At the DFT-r2SCAN level, V_O with added F near the a-HfO₂/a-In₃GaZn₂O₈ interface (distance from interface 1 into the amorphous HfO₂: 0.8 Å) (remark: one site in one model; the defect moves or rebonds away from this site; a lower structure may be missing; not checked against measurements) shows an E_bind (> 0 if bound) relative to interstitial F 5.7 Å into amorphous HfO₂, E_F at VBM (a-In₃GaZn₂O₈) of 0.29 eV, a F dissociation energy to interstitial F 5.7 Å into a-HfO₂, E_F at mid-gap of a-In₃GaZn₂O₈ of 0.29 eV and an E_b(F) referenced to F interstitial 5.7 Å inside a-HfO₂, bound > 0, E_F = E_C of a-In₃GaZn₂O₈ of 0.29 eV.